1. TiCoTa (P3m1): RPBE total magnetic moment per atom 0.2 Bohr magnetons per atom
2. MoWO6, two-dimensional (2D) nanosheet: PW91 (remark: doubtful) electron affinity 6.9 eV
3. TiC3O8 (C2): HSE calculated bandgap energy 4.2 eV
4. Al2InP3 (I-4m2): PET-MAD-S 1.6+D3(BJ) (machine-learned potential) volume 22 Å3/atom
5. Cu2GaInO4 (P-3m1): AM05 me* 0.43 mₑ
6. NbTaHf2C4 (Imma), ordered Imma structure with 62% unlike-atom pairs: PET-MAD-S 1.6 (machine-learned potential) incompressibility 250 GPa
7. In2Ga5As7 (Cm), Cm order with 48% unlike pairs: PET-MAD-S 1.6 (machine-learned potential) volume 24 Å3/atom
8. MoTiBa2O6 (P4/mmm), -1.5% (001) biaxial strain: RPBE density of states N(E) averaged over approximately EF ± 0.2 eV 0.232 states/eV per atom